Compound	System	Functional	Shortest bond length between an N atom of the adsorbate and an Cu atom of the surface [Å]
W(NtBu)2(NMe2)2 adsorbed on bare Cu(111)	coverage 0.67 per nm², intact	rev-vdW-DF2	2.15